Crystal; Symmetry; Method; Formation energy [eV per atom]
Cs2GeI3Cl3; R3m, No. 160; HSE06; -1.2
Ce3NbP5; P63/mcm, No. 193; PBE; -1.2
YAuSi; P-6m2, No. 187; r2SCAN; -0.9
ordered KI0.75Br0.25; Pm-3m, No. 221; PBE; -1.6
Sn2OF5; C2/m, No. 12; r2SCAN+rVV10; -2.5
Sr4BiNTe; I4mm; r2SCAN+rVV10; -1.3
Tl2Fe5O9; P-3m1, No. 164; r2SCAN; -1.5
CrSb3O6; R3c, No. 161; r2SCAN+U; -1.5
CoCu3In2; P63/mmc, No. 194; r2SCAN; 0.1
Cs5Rb2Ni2F11; I4/mmm, No. 139; r2SCAN; -2.7
BC2N; Pmm2, No. 25; r2SCANh; -0.2
CaTe2; Pa-3, No. 205; r2SCAN; -1.2
CaEu2F6; P-62m, No. 189; r2SCAN; -4.1
thiospinel Co2MnS4; -; r2SCAN; -0.7
half-Heusler LiAlSn; F-43m, No. 216; PBE; -0.2
CrHfF6; I4/mmm, No. 139; r2SCAN+U; -3.5